DFT results

1. Fr2HCl (R-3m): r²SCAN+SOC (remark: doubtful: it includes the strain energy of another functional's geometry) formation energy -1.18 eV per atom
2. NbMo5 (C2/m): HSE06 (remark: doubtful: it includes the strain energy of another functional's geometry) formation energy -0.06 eV per atom